First-principles data

Calculations on ordered In0.4Ga0.4Al0.2As (space group Cm) (+1% [001] uniaxial strain) with DFT-r2SCAN yield a volume of 25.0 Å3/atom.
With GFN1-xTB (tight binding), we obtain for ordered W0.5Mo0.5Se1.75Te0.25 (space group P3m1) an electron band mass of 0.84 m_0.